formula; space group; case; method; remark; result
Zn5AuTi4; C2/m; Mössbauer signal from 197Au nuclei; DFT-r2SCAN; -; "Au quadrupole splitting -2.39 mm/s; main component Vzz of the EFG tensor at Au -19.8 ×10²¹ V/m²; η of the EFG at Au 0.93"
anatase TiO2; I41/amd; Cl on O's site, in the growth that favours it most; r2SCAN with HSE06 band edges; further charges may be stable; formation energy E_f of the defect with charge +1 for a Fermi level at the top of the valence band -1.75 eV